Formula & Symmetry & System & Functional & Volume [Å³ per atom] \\
\hline
MgHg$_{4}$S$_{4}$Se & R3m & +0.8% biaxial strain in the (0001) plane & HSE06 & 26 \\
HfTa$_{2}$VC$_{2}$ & Pm & - & PBEsol & 13 \\
MnFe & P$\bar{6}$m2 & - & MEAM (force field) & 12 \\
ZrRh$_{2}$Ag & P4/mmm & - & TM & 16 \\